Simulation summary

orthorhombic zirconium(IV) nitride [Pnma, #62], element: Zr; r²SCAN, with a core hole; site-averaged zirconium 3d5/2 XPS binding energy calculated with a core hole 179.63 eV; ΔE_B of Zr 3d5/2 (max − min over sites) 0.30 eV
LaZrRh [P4/nmm], element: Zr; r²SCAN, with a core hole; site-averaged zirconium 3d5/2 XPS binding energy calculated with a core hole 178.98 eV; ΔE_B of Zr 3d5/2 (max − min over sites) 0.00 eV